Simulation summary

Q: What does rev-vdW-DF2 give for GeBi3SbTe7 (P3m1)?
A: The atomic volume is 32.9 Å3/atom.

Q: What does DFT-PBE give for an atomically thin sheet of ordered Sn0.5Ge0.5S (remark: doubtful)?
A: The ionization potential is 5.12 eV.